gaseous V(O)Me2⁻, triplet, anion of: dimethyloxovanadium by ωB97X-D3(BJ) => zero-point energy 1.901 eV
LiMg<sub>2</sub>Tl (Fm-3m), r2SCAN-optimized geometry by HSE (remark: the lattice has imaginary phonons at 295 K in one or more functionals) => mean Fermi velocity 8.33 ×10⁵ m/s
4H-silicon carbide, Si-on-C antisite neighboring a C vacancy, 4H polytype, charge -1, spin 1/2, on the quasi-cubic site of C and the quasi-cubic site of C, about C1 symmetry, nucleus: Si with 4 C at 1.89 to 1.90 Å, 6.07 Å from the atom with the most spin by PBEsol on HSE06 geometries => net spin on the atom (in its Voronoi cell) 0.021 electrons
gas-phase dissociative electron attachment e⁻ + Mo(NtBu)Cl → Mo(NtBu) + Cl⁻ by r2SCAN-D4//ωB97X-D3(BJ) (remark: not checked against measurements; a ground state's spin is unsure) => thermochemical threshold energy at 0 K 1.89 eV
amorphous In-Ga-Zn oxide (In:Ga:Zn = 2:2:1), O atom (bonded to 3 Ga at 1.86 to 1.96 Å), defect-free, quenched sample 5 by r2SCAN with semicore states (remark: such values missed their lab check; a learned potential made the glass) => quadrupole coupling C_Q of ¹⁷O -2.84 MHz
monoclinic (P21/c) Hf0.5Zr0.5O2 with Eu on 6.25% of the cation sites and compensating vacancies on 1.56% of the O sites, stress-free, one quasi-random Hf15Zr15Eu2O63 cell by r2SCAN+rVV10 => mean Bader charge of Eu 2.21 e, mean Bader charge of Hf 2.72 e, mean Bader charge of Zr 2.67 e, mean Bader charge of O -1.35 e
ScSi (Cmcm), Sc-Si divacancy by GGA-PBEsol (remark: the same calculation in r2SCAN missed its lab check on diffusion in compounds; a lower path may exist) => migration barrier (along a) 1.79 eV, activation energy of diffusion, formation plus migration (along a, stoichiometric crystal at 300 °C) 5.51 eV, migration barrier (along b) 2.05 eV, activation energy of diffusion, formation plus migration (along b, stoichiometric crystal at 300 °C) 5.77 eV
gas-phase dissociative ionization e⁻ + Ta(NtBu)(NH2) → Ta(NtBu) + NH2⁺ + 2 e⁻ by ωB97M-V//ωB97X-D3(BJ) (remark: not checked against measurements) => thermochemical threshold energy at 0 K 15.18 eV
amorphous Si3N4 with 4.3 NH2 and 4.3 NH per nm², reaction C11H19O2* + H* → Hthd at a full inhibitor layer of 2,2,6,6-tetramethyl-3,5-heptanedione (enol) (bound by Hthd + NH2* → C11H19O2* + NH3; 1.7 per nm²), 1.16 nm² cell by transition-state theory on r2SCAN+rVV10 (remark: this method missed its lab check on layers' densities and losses; its edge-sharing tetrahedra may be unusually reactive; no saddle was found; one patch of a glass that a learned potential made; the slab has a lower form) => log10 of the net rate per site in s⁻¹, ignoring competing reactions (150 °C) -26.9, log10 of the net rate per site in s⁻¹, ignoring competing reactions (250 °C) -18.2, log10 of the net rate per site in s⁻¹, ignoring competing reactions (350 °C) -12.3, log10 of the net rate per site in s⁻¹, ignoring competing reactions (450 °C) -8.0
O atom loss from gaseous MoO<sub>2</sub>Cl<sub>2</sub>(OH<sub>2</sub>) to form MoOCl<sub>2</sub>(OH<sub>2</sub>) by B2GP-PLYP-D3(BJ)//ωB97X-D3(BJ) (remark: not checked against measurements) => bond dissociation energy at 0 K 6.02 eV
bare tungsten(110), reaction [C2H3O2]* + Hf(OtBu)4 → OtBu* + [C2H3O2]Hf(OtBu)3* (Hf(OtBu)4 = tetrakis(tert-butoxo)hafnium) at a full inhibitor layer of acetic acid (bound by AcOH → C2H3O2* + ½ H2; 7.4 per nm²), less one molecule per cell,, cell footprint 1.48 nm², gas pressure set to 10 Pa by transition-state theory on optB88-vdW//r2SCAN+rVV10 (remark: not checked against measurements; from a constrained structure, not a true saddle; the final products' energy is unknown; with estimated vibrations) => log10 of the net rate per site in s⁻¹, ignoring competing reactions (150 °C) -74.2, log10 of the net rate per site in s⁻¹, ignoring competing reactions (250 °C) -61.4, log10 of the net rate per site in s⁻¹, ignoring competing reactions (350 °C) -52.7
H-doped Σ11 (113)[1-10] symmetric tilt grain boundary in fcc Ir, interstitial site of lowest energy, 1 impurity atom per 0.86 nm² by r²SCAN (remark: this method missed its lab check) => segregation energy from an interstitial site in bulk Ir (negative if bound) -0.43 eV